Computed values

According to r2SCAN on HSE06 geometries, Zr_La in A-type lanthanum(III) oxide (charge 0, spin 1/2, about Cs symmetry, nucleus: Zr with 5 O at 2.06 to 2.17 Å, part of the defect and with the most spin) (remark: hardly checked against measurements for such a metal; this charge is never the stable one; the orbital term is left out, and may be large; the isotropic part lacks core polarization; in a test radical the isotropic part was over 25% off the all-electron value) has a ⁹¹Zr anisotropic hyperfine coupling constant b (A∥ = a + 2b) of -5.82 MHz.
According to DD-PBE0 on HSE06 geometries, the (Ca_Zr–Ta_Zr) defect complex in monoclinic zirconium oxide (P21/c, No. 14) (charge -2, spin 1/2, about C1 symmetry, nucleus: Zr with 7 O at 2.07 to 2.27 Å, 3.46 Å from the atom with the most spin) (remark: hardly checked against measurements for such a metal; the isotropic part lacks core polarization) has a ⁹¹Zr anisotropic hyperfine coupling constant b (A∥ = a + 2b) of -0.60 MHz.
At the PBEsol on HSE06 geometries level, the (Ta_Hf–Y_Hf) defect complex in ordered Hf0.5Zr0.5O2 (Pc, No. 7) (polar orthorhombic phase, Hf and Zr in alternate (001) planes, charge +1, spin 1/2, about C1 symmetry, nucleus: Zr with 7 O at 2.04 to 2.26 Å, 3.13 Å from the atom with the most spin) (remark: a lower, rearranged state exists; the isotropic part lacks core polarization) shows a ⁹¹Zr anisotropic hyperfine coupling constant b (A∥ = a + 2b) of -0.34 MHz.
At the DD-PBE0 on HSE06 geometries level, the (La_Hf–Zr_Hf) defect complex in hafnium dioxide (Pca21, No. 29) (charge 0, spin 1/2, about C1 symmetry, nucleus: Zr with 7 O at 1.98 to 2.31 Å, part of the defect, 3.69 Å from the atom with the most spin) (remark: a lower, rearranged state exists; the electron may be partly the host's own; the isotropic part lacks core polarization) shows a ⁹¹Zr anisotropic hyperfine coupling constant b (A∥ = a + 2b) of -0.08 MHz.
According to HSE06, the (Ge_Al–Zr_Al) defect complex in α-aluminium oxide (R-3c, No. 167) (charge -1, spin 1/2, about C3 symmetry, nucleus: Zr with 6 O at 2.01 to 2.18 Å, part of the defect, 2.68 Å from the atom with the most spin) (remark: the isotropic part lacks core polarization) has a ⁹¹Zr anisotropic hyperfine coupling constant b (A∥ = a + 2b) of -7.75 MHz.
At the PBEsol on HSE06 geometries level, the (F_O–P_Si) defect complex in zirconium orthosilicate (I41/amd, No. 141) (charge -1, spin 1/2, about C1 symmetry, nucleus: Zr with 7 O at 2.14 to 2.33 Å and 1 F at 2.18 Å, with the most spin) (remark: hardly checked against measurements for such a metal; this charge is never the stable one; the orbital term is left out, and may be large; the isotropic part lacks core polarization) shows a ⁹¹Zr anisotropic hyperfine coupling constant b (A∥ = a + 2b) of 10.2 MHz.
At the PBEsol on HSE06 geometries level, Zr on Y's site next to Zr on Y's site in cubic Y2O3 (Ia-3) (charge -1, spin 1/2, on the Y site with 6 O at a mean 2.28 Å and the Y site with 6 O at a mean 2.28 Å, about C1 symmetry, nucleus: Zr with 6 O at 2.16 to 2.26 Å, part of the defect and with the most spin) (remark: hardly checked against measurements for such a metal; the orbital term is left out, and may be large; the isotropic part lacks core polarization) shows a ⁹¹Zr anisotropic hyperfine coupling constant b (A∥ = a + 2b) of -11.0 MHz.
At the HSE06 level, the (Zr_In–O_i) defect complex in bixbyite indium sesquioxide (charge 0, spin 1/2, on the In site with 6 O at a mean 2.19 Å, about C1 symmetry, nucleus: Zr with 7 O at 2.01 to 2.23 Å, part of the defect, 2.01 Å from the atom with the most spin) (remark: this charge is never the stable one; the isotropic part lacks core polarization) shows a ⁹¹Zr anisotropic hyperfine coupling constant b (A∥ = a + 2b) of 0.56 MHz.